Simulation summary

We ran DFT-r2SCAN on RbTiSbO4 [P21/m] and found that its CBM effective mass is 1.90 m₀. When K3NaFe2O8 [P-3m1] is calculated with r2SCAN+U, the CBM effective mass is 5.40 m₀. When Ca2BiF [P4/nmm] is calculated with DFT-r2SCAN, the CBM effective mass is 0.94 m₀. When RbNa2PtF8 [P2/m] is calculated with DFT-r2SCAN, the CBM effective mass is 15.00 m₀. We ran DFT-r2SCAN on BaSrCu2S2F2 [P4mm] and found that its CBM effective mass is 0.53 m₀. We ran r2SCAN+rVV10 on CsGdZnTe3 [Cmcm] and found that its CBM effective mass is 2.50 m₀. When Rb3NbTe2Se2 [Fmm2] is calculated with r2SCAN+rVV10, the CBM effective mass is 1.10 m₀. We ran r2SCAN+rVV10 on KBiCl6 [P1] and found that its CBM effective mass is 6.40 m₀.